Calculated properties

Compound & Space group & Theory & Lowest zone-center optical phonon frequency (negative if imaginary) [cm⁻¹] \\
\hline
Al7MgBa2 & P-4m2, no. 115 & SevenNet-0 (machine-learned potential) & 47.01 \\